According to DFT (PBE), CSiO4 (P21) has a mean bond length between the C site and its 4 nearest neighbours of 1.415 Å.
According to PBE+U, V3C2F (No. 115) has a D(E) averaged from about 0.2 eV below to about 0.2 eV above EF of 0.237 states/eV per atom, a degree of spin polarisation around EF of 88.07 % and a maximum local spin moment of 1.954 μB.
At the DFT (PBE) level, ordered GaAs0.75P0.25 (No. 215) (remark: without LO-TO splitting) shows a highest-frequency Γ mode without LO–TO splitting of 322 1/cm.
At the r²SCAN+rVV10 level, IrTe2 (P-3m1) shows a D(E) averaged from about 0.2 eV below to about 0.2 eV above EF of 0.561 states/eV per atom and a Fermi velocity averaged over the Fermi surface of 5.949 10⁵ m/s.
According to DFT (PBE), YPtZn (No. 107) (strained +0.75% in shear between [001] and [100]) has a D(E) averaged from about 0.2 eV below to about 0.2 eV above EF of 0.444 states/eV per atom, a Fermi velocity averaged over the Fermi surface of 5.249 10⁵ m/s, an energy difference ΔE with respect to the unstrained lattice of 0.003 meV per atom and a shear stress of 0.243 GPa.
According to DFT-LDA, Cd2Zn3Te5 (R3m) has a directionally averaged hole effective mass (harmonic mean) of 0.192 m₀.
At the r²SCAN+D3(BJ) level, ordered In0.5Ga0.5S0.25Se0.75 (No. 156) (under an applied pressure of 1 GPa) shows a volume change of -3.198 %.
At the rVV10 level, Hf2TiN3 (No. 12) (C2/m site ordering) (remark: doubtful: it includes the strain energy of another functional's geometry) shows an E_form of -1.75 eV per atom.
According to GFN1-xTB (tight binding), HfTi3O8 (C222) (-1% biaxial strain in the (001) plane) (remark: doubtful) has an electron effective mass m* of 1.16 m₀.
According to DFT-LDA, a sheet of GeSc2Se2Te2 (remark: doubtful) has an E_vac − EF of 5.67 eV.
At the Stillinger-Weber (force field) level, a 2D form of moly disulfide (MoS2) shows a lowest q = 0 optical phonon frequency ν_opt (minus sign if imaginary) of 269.6 1/cm.
At the DFT (PBEsol) level, MnSnO3 (R3c) (-2% biaxial strain in the (0001) plane) shows a magnetic moment of 0.00 Bohr magnetons per atom.
According to DFT (PBE), ordered CuGa0.5Al0.5O2 (No. 164) has an ε(0) of 10.1.
According to DFT (PBE), TiWSi4 (No. 38) ((001) biaxial strain, ε = -1.2%) has a D(E) averaged from about 0.2 eV below to about 0.2 eV above EF of 0.599 states/eV per atom, an energy difference ΔE with respect to the unstrained lattice of 3.788 meV per atom and an average in-plane stress (tensile positive) of -3.178 GPa.
According to GLLB-SC, Rb2HgF4 (No. 139) (under an applied pressure of 2 GPa) has a directionally averaged hole effective mass (harmonic mean) of 0.882 m₀.
At the DFT (PBEsol) level, ordered Sr2Hg0.5Cd0.5Ge (No. 166) ((11-20) biaxial strain, ε = -3%) shows a unit-cell parameter c of 25.96 Å, a density ρ of 6.103 g/cm³, a mean nearest-neighbor separation of 3.235 Å, a shortest center-to-vertex distance in the Ge coordination polyhedron of 3.228 Å, a distance from germanium to the furthest atom in its first coordination sphere of 3.369 Å and a strain perpendicular to the (11-20) plane of 1.539 %.